{"formula": "dissociation of [NbO(OH)2(H2O)3]⁺ into [NbO(OH)3(H2O)2] and H⁺ in aqueous solution", "xc": "ωB97M-V/SMD//B3LYP-D4 with 12 explicit outer waters", "remark": "this method missed its lab check; the method's mean absolute error on like measurements is 1.6 log units", "acid dissociation exponent at 25 °C": 3.7, "ΔG°_rxn(25 °C) [kJ/mol]": 21.3}
{"formula": "aqueous deprotonation step [WO2(C2O4)(OH)(H2O)]⁻ → [WO2(C2O4)(OH)2]²⁻ + H⁺", "case": "ligand, in any protonation state: oxalate", "xc": "LC-ωPBE-D3(BJ)/SMD//B3LYP-D4 with no outer waters and a literature proton hydration energy", "remark": "the same calculation in ωB97M-V/SMD missed its lab check; the method's mean absolute error on like measurements is 4.1 log units", "acid dissociation exponent at 25 °C": 5.4}
{"formula": "the aqueous equilibrium C2H2O4 ⇌ C2HO4⁻ + H⁺", "case": "ligand, in any protonation state: oxalate", "xc": "LC-ωPBE-D3(BJ)/SMD//B3LYP-D4 with no outer waters and a literature proton hydration energy", "remark": "the same calculation in ωB97M-V/SMD missed its lab check; the method's mean absolute error on like measurements is 3.8 log units", "acid dissociation exponent at 25 °C": 0.3}
{"formula": "the aqueous equilibrium [As(H2PO4)(OH)2] ⇌ [As(HPO4)(OH)2]⁻ + H⁺", "case": "ligand, in any protonation state: phosphate", "xc": "ωB97M-V/SMD//B3LYP-D4 with 12 explicit outer waters", "remark": "this method missed its lab check; the method's mean absolute error on like measurements is 1.6 log units", "acid dissociation exponent at 25 °C": -0.1, "ΔG°_rxn(25 °C) [kJ/mol]": -0.7}
{"formula": "H⁺ release from C3H7NO2 forming C3H6NO2⁻ in aqueous medium", "case": "ligand, in any protonation state: L-alaninate", "xc": "DLPNO-CCSD(T)/CBS//B3LYP-D4 plus ωB97M-V/SMD solvation with no outer waters and a literature proton hydration energy", "remark": "the same calculation in ωB97M-V/SMD missed its lab check; the method's mean absolute error on like measurements is 3.2 log units", "acid dissociation exponent at 25 °C": 11.6}
{"formula": "acid dissociation HCO3⁻ ⇌ CO3²⁻ + H⁺ in aqueous solution", "case": "ligand, in any protonation state: carbonate", "xc": "ωB97M-V/SMD//B3LYP-D4 with 12 explicit outer waters plus a DLPNO-CCSD(T) correction found without them", "remark": "the method's mean absolute error on like measurements is 1.0 log units", "acid dissociation exponent at 25 °C": 12.0}
{"formula": "dissociation of [Cu(C2H8N2)(H2O)]⁺ into [Cu(C2H8N2)(OH)] and H⁺ in aqueous solution", "case": "ligand, in any protonation state: ethylenediamine", "xc": "r2SCAN-D4/SMD//B3LYP-D4 with 12 explicit outer waters", "remark": "the same calculation in ωB97M-V/SMD missed its lab check; the method's mean absolute error on like measurements is 2.6 log units", "acid dissociation exponent at 25 °C": 4.9}
{"formula": "reaction C3H5N2⁺(aq) ⇌ C3H4N2(aq) + H⁺(aq)", "case": "ligand, in any protonation state: imidazole", "xc": "ωB97M-V/SMD//B3LYP-D4 with no outer waters and a literature proton hydration energy", "remark": "this method missed its lab check; the method's mean absolute error on like measurements is 3.0 log units", "acid dissociation exponent at 25 °C": 4.2, "ΔG°_rxn(25 °C) [kJ/mol]": 24.1}